| Formula | Space group | Functional | Result |
|---|---|---|---|
| Y4SbAsTe2 | P2/m | r²SCAN+rVV10 | elastic constant (C11) 125 GPa; elastic constant (C12) 35.8 GPa; elastic constant (C13) 50.8 GPa; elastic constant (C22) 125 GPa; elastic constant (C23) 49.7 GPa; elastic constant (C33) 105 GPa |
| LaGdOs2P2O2 | P4mm | r2SCAN | mean Bader basin volume (La) 18.9 Å³; mean Bader basin volume (Gd) 15.5 Å³; mean Bader basin volume (Os) 18.5 Å³; mean Bader basin volume (P) 18.3 Å³; mean Bader basin volume (O) 13.0 Å³ |